{"formula": "PtCdF6", "sg": "P-31c, no. 163", "xc": "r2SCAN+rVV10", "conduction-band effective mass [mₑ]": 1.61}
{"formula": "double perovskite La2MgGeO6", "case": "-3% biaxial strain in the (0001) plane", "xc": "DFT (PBEsol)", "conduction-band effective mass [mₑ]": 1.15}
{"formula": "Cd3HgS4", "sg": "R3m, no. 160", "xc": "AM05", "conduction-band effective mass [mₑ]": 0.09}
{"formula": "C7H5Br2NO2", "sg": "P-1, no. 2", "xc": "rVV10", "remark": "doubtful", "conduction-band effective mass [mₑ]": 5.51}
{"formula": "BAsH5Br", "sg": "Cmc21, no. 36", "xc": "HSE06+D3", "remark": "doubtful: two programs disagree under rev-vdW-DF2", "conduction-band effective mass [mₑ]": 0.96}
{"formula": "Sn3HfO8", "sg": "P2, no. 3", "case": "at 6 GPa", "xc": "DFT (PBEsol)", "conduction-band effective mass [mₑ]": 0.29}
{"formula": "Zn3MgTe4", "sg": "P-4m2, no. 115", "xc": "DFT (PBEsol)", "conduction-band effective mass [mₑ]": 0.10}
{"formula": "HgCsNO3Cl2", "sg": "P63/mmc, no. 194", "xc": "DFT (PBEsol)", "conduction-band effective mass [mₑ]": 1.01}
{"formula": "ZrGeSiN4", "sg": "Imma", "xc": "GLLB-SC", "conduction-band effective mass [mₑ]": 0.31}
{"formula": "BiCdO2F", "sg": "P21/m, no. 11", "xc": "MVS", "conduction-band effective mass [mₑ]": 0.99}
{"formula": "PbGe3O8", "sg": "C2/m, no. 12", "xc": "WC", "conduction-band effective mass [mₑ]": 0.16}
{"formula": "InGa3Se4", "sg": "R3m", "xc": "rev-vdW-DF2", "conduction-band effective mass [mₑ]": 0.07}
{"formula": "monoclinic scandium oxyfluoride", "case": "+2% biaxial strain in the (001) plane", "xc": "DFT (LDA)", "remark": "doubtful", "conduction-band effective mass [mₑ]": 2.60}
{"formula": "Ca4Sr2SeTe5", "sg": "C2/m, no. 12", "case": "+2% uniaxial strain along [010]", "xc": "DFT (r2SCAN)", "remark": "doubtful", "conduction-band effective mass [mₑ]": 0.37}
{"formula": "zinc titanium nitride", "sg": "I-42d, no. 122", "xc": "DFT (LDA)", "conduction-band effective mass [mₑ]": 0.69}
{"formula": "La2WO6", "sg": "Pmn21", "case": "-2.25% biaxial strain in the (001) plane, other dimensions held", "xc": "DFT (r2SCAN)", "conduction-band effective mass [mₑ]": 1.59}